Simulation summary

- Si(100)-(2×1), with one Cl on each dimer atom, reaction SiH3Me → SiH2Me* + H* (opening one of the surface's Si-Si bonds; SiH3Me = methylsilane), 1.18 nm² cell: r²SCAN+rVV10 (remark: not checked against measurements) energy change of reaction from isolated reactants to adsorbed products 0.76 eV
- gaseous GeMe(OMe)3: PBE0-D3(BJ) Ge-C bond length (central atom to ligand) 1.914 angstrom, shortest centre–ligand Ge–O bond length 1.756 angstrom, d$_{max}$(Ge-O), center to ligand 1.771 angstrom, intrinsic atomic orbital charge on the central Ge 1.53 e, Bader charge of the central Ge atom 2.25 e
- polar orthorhombic HfO$_{2}$ (Pca2₁) with N on 3.12% of anion sites, charge-compensated by vacancies on 1.56% of O sites, (111) film at 0% biaxial strain, Hf32O61N2 cell: r²SCAN+rVV10 average QTAIM atomic charge of Hf 2.72 e, average QTAIM atomic charge of O -1.37 e, average QTAIM atomic charge of N -1.74 e
- alpha-quartz SiO$_{2}$, Al$_{Si}$–F$_{i}$ center, charge -1, spin 1/2, about C1 symmetry, nucleus: Al with 4 O at 1.70 to 1.83 Å, part of the defect, 1.83 Å from the atom with the most spin: HSE ²⁷Al quadrupolar coupling constant 11.8 MHz, quadrupolar asymmetry parameter η$_{Q}$ 0.32, spin density integrated over the atom's Voronoi cell -0.002 electrons, s-projected spin magnetization within the atom's PAW sphere -0.001 electrons, p-orbital spin population in the atom's PAW sphere -0.002 electrons
- the gas-phase dissociation SiH2Cl2⁺ → SiH2Cl + Cl⁺: ωB97M-V//ωB97X-D3(BJ) (remark: not checked against measurements) dissociation energy D_0 6.54 eV
- monoclinic ZrO$_{2}$, H$_{i}$ center, charge -1: r²SCAN Zr Bader charge averaged over 2 atoms located 2.0 Å from the center of the defect 2.58 e, average Bader charge of 2 O atoms 2.2 Å from the defect center (lower-valued of 2 types at that distance) -1.34 e, Bader charge of one O atom 2.2 Å from the defect center (higher value of the 2 types at that distance) -1.28 e, q$_{Bader}$(O) for one atom 2.3 Å from the defect center -1.29 e, q$_{Bader}$(Zr) for one atom 2.4 Å from the defect center 2.65 e, average Bader charge of 2 O atoms 2.6 Å from the defect center (lower-valued of 2 types at that distance) -1.36 e
- H-transfer step from adsorbed CH$_{3}$CHOH to the Ru(0001) surface, CH$_{3}$CHOH* → CH$_{2}$CHOH* + H*: optB88-vdW//rev-vdW-DF2 (remark: not checked against measurements) energy change of the surface reaction, each species adsorbed on its own -0.31 eV
- isolated neutral Ca–V diatomic system, lowest electronic state found, spin-unrestricted: scalar-relativistic ωB97M-V (remark: unlike r2SCAN's) number of unpaired electrons (n$_{α}$ − n$_{β}$) at r = 1.5 Å 3
- bare (110) face of tungsten, reaction [C5H7O2]* + Mo(cht)(CO)3 → [C5H7O2]Mo(cht)(CO)2* + CO (Mo(cht)(CO)3 = tricarbonyl(cycloheptatriene)molybdenum) at a full inhibitor layer of acetylacetone (enol) (bound by Hacac → C5H7O2* + ½ H2; 2.7 per nm²), 1.48 nm² cell: r²SCAN+rVV10 (remark: not checked against measurements) ΔE$_{rxn}$ (separated reactants → separated products) 2.20 eV
- aqueous [Zr(C2H5O2)(OH)3(H2O)], octahedral, singlet, ligand bound by 1 alcohol O and 1 alcohol OH, protonated at coordinated alcohol O; ligand, in any protonation state: ethylene glycol: B3LYP-D4/C-PCM with 12 explicit outer waters mean bond length from Zr to the ligand's alcohol O 2.100 Å, mean bond length from Zr to the ligand's alcohol OH 2.314 Å, average Zr–OH bond length 2.036 angstrom, mean Zr–O(water) bond distance 2.300 angstrom, n$_{HB}$ donated to outer-shell waters 6, number of hydrogen bonds accepted from outer-sphere water molecules 6
- Al6Re (Cmcm), Re vacancy: RPBE + dilute-defect thermodynamics with r²SCAN vibrations (remark: the same calculation in r2SCAN missed its lab check on diffusion in compounds) base-10 logarithm of the equilibrium number of defects per lattice site at 400 °C in the stoichiometric compound -9.5, log₁₀ of the thermal-equilibrium defect concentration per lattice site at 400 °C for an 0.2 at.% Al excess -3.5, log₁₀ of the thermal-equilibrium defect concentration per lattice site at 400 °C for an 0.2 at.% Re excess -17.6
- reaction H$_{3}$PO$_{4}$ + Si(OH)$_{3}$(SiH$_{3}$) → Si(OH)$_{3}$(OP(O)(OH)$_{2}$) + SiH$_{4}$ in aqueous solution, undissociated molecules at 1 mol/L in pure water, no explicit solvent: DLPNO-CCSD(T)/CBS//B3LYP-D4 plus ωB97M-V/SMD solvation (remark: checked against only a few measurements) ΔG at 25 °C -120.0 kJ/mol
- isolated neutral P–W diatomic system, lowest electronic state found, spin-unrestricted: scalar-relativistic r²SCAN number of unpaired electrons (n$_{α}$ − n$_{β}$) at r = 1.2 Å 1, number of unpaired electrons (n$_{α}$ − n$_{β}$) at r = 1.4 Å 3, number of unpaired electrons (n$_{α}$ − n$_{β}$) at r = 1.5 Å 3, number of unpaired electrons (n$_{α}$ − n$_{β}$) at r = 1.6 Å 3, number of unpaired electrons (n$_{α}$ − n$_{β}$) at r = 1.8 Å 3, number of unpaired electrons (n$_{α}$ − n$_{β}$) at r = 2 Å 3
- amorphous phase of In-Ga-Zn-O with 2:2:1 cation stoichiometry, O atom (bonded to 1 In and 2 Ga at 1.83 to 2.14 Å), defect-free, quenched sample 7: r²SCAN with semicore states (remark: such values missed their lab check; a learned potential made the glass; the sign means little, as η is near 1) nuclear quadrupole coupling constant C_Q of ¹⁷O -5.07 MHz
- N on O's site in amorphous Ga-Zn oxide (Ga:Zn = 2:1), at an O site originally bonded to Ga at 1.86 Å, Ga at 1.92 Å, Ga at 2.02 Å: HSE06 (relaxed in HSE06) (remark: a learned potential made the glass; not checked against measurements, and a related check on crystals missed; one site in one model) (-/0) thermodynamic transition level below the conduction band edge 1.47 eV, (-/0) thermodynamic transition level above the valence band edge 1.32 eV
- amorphous In-Zn oxide (In:Zn = 2:1), In atom (bonded to 7 O; to 6 O without the defect; 3.69 Å from the defect) at interstitial H (charge -1; as H on metal; nearest metals In at 1.9 Å, In at 1.9 Å, In at 3.0 Å, In at 3.1 Å and In at 3.4 Å): r²SCAN (remark: not checked against measurements; a learned potential made the glass; the structure isn't a minimum in HSE06; usually not the lowest form at this charge; without the cell's charged background, about 0.2 eV higher per unit of positive charge; with the core hole its sign may differ) initial-state contribution to the In 1s binding energy shift from the average over In atoms in the defect-free film -0.20 eV, initial-state In 1s core-level binding energy shift relative to the same atom in the defect-free structure -0.17 eV